Simulation summary

baddeleyite-type HfO₂, Al–F defect pair (Al(Hf)–F(O)), charge +1, spin 1/2, on the O site with 3 Hf at a mean 2.08 Å, about C1 symmetry, nucleus: Hf with 7 O at 2.04 to 2.21 Å, 2.21 Å from the atom with the most spin; DFT-HSE06 (remark: a lower, rearranged state exists; the isotropic part lacks core polarization); principal component of A(¹⁷⁷Hf) with the smallest absolute value: -13.4 MHz; principal component of A(¹⁷⁷Hf) with the second-largest magnitude: -14.5 MHz; ¹⁷⁷Hf principal hyperfine coupling constant (largest in magnitude): -15.3 MHz